First-principles data

CdF2 (space group #156); HSE06+D3(BJ); softest optical mode frequency at q = 0 (negative if unstable): 38.31 cm⁻¹
K3ScBr6 (space group #12); MACE-MPA-0+D3(BJ) (machine-learned potential); softest optical mode frequency at q = 0 (negative if unstable): 17.55 cm⁻¹
In4Co (space group #87), fixed Mg4Co cell; r²SCAN; softest optical mode frequency at q = 0 (negative if unstable): 57.52 cm⁻¹
ZrGeO4 (space group #88), ε_biax = +1.5% in the (001) plane; rigid-ion Morse (force field); softest optical mode frequency at q = 0 (negative if unstable): 173.1 cm⁻¹
Pb4SSeTe2 (space group #156); SevenNet-l3i5 (machine-learned potential); softest optical mode frequency at q = 0 (negative if unstable): 24.88 cm⁻¹
TiCu2Al (space group Fm-3m), +1% biaxial strain in the (110) plane; r²SCAN; softest optical mode frequency at q = 0 (negative if unstable): 134.1 cm⁻¹
MoVS2Se2 (space group #156), at 2 GPa; rVV10; softest optical mode frequency at q = 0 (negative if unstable): 31.73 cm⁻¹
AuAsS (space group #62); GGA-PBEsol; softest optical mode frequency at q = 0 (negative if unstable): 17.00 cm⁻¹